At the DFT (r2SCAN) level, Y4Ga2N (I4/mmm) shows a lattice constant a of 4.640 Å, a c-axis length of 15.15 Å, a D_calc of 5.183 g/cc, an average nearest-neighbor distance of 2.579 Å and a minimum interatomic distance of 2.320 Å.